Cs$_2$LiCaBr$_5$ (Cmc2$_1$, no. 36) was studied in r2SCAN+rVV10, where its electron mass (along a) equals 0.44 m_e, its electron mass (along c) equals 0.96 m_e and its electron mass (along b) equals 6.0 m_e.

Within r2SCAN meta-GGA, NaAgRuF$_6$ (P$\bar{3}$1c, no. 163) is found to have an electron mass (in the ab plane) of 9.3 m_e and an electron mass (along c) of 48 m_e.

Within r2SCAN+rVV10, Sr$_2$CaBr$_6$ (P4$_2$/mnm, no. 136) is found to have an electron mass (in the ab plane) of 0.42 m_e and an electron mass (along c) of 0.33 m_e.

NaBi(CO$_3$)$_2$ (Pmc2$_1$, no. 26) was studied in r2SCAN meta-GGA, where its electron mass (along b) equals 0.85 m_e, its electron mass (along a) equals 0.92 m_e and its electron mass (along c) equals 5.0 m_e.